GGA-PBE gives V6PN2 (P312) (remark: doubtful: the average over energy may be far from the value at the Fermi level itself, and can even change the other way) a density of states within about 0.4 eV of the Fermi level of 0.771 states/eV per atom.